| crystal | symmetry | case | theory | net spin on all the H atoms [electrons] | net spin on all the Hf atoms [electrons] | net spin on all the O atoms [electrons] | net spin on all the W atoms [electrons] |
|---|---|---|---|---|---|---|---|
| monoclinic hafnium dioxide | P2₁/c | W_Hf–Hᵢ pair, net charge -1, spin quantum number 1, approx. C1 local symmetry | HSE06 | 0.07 | 0.06 | 0.39 | 1.47 |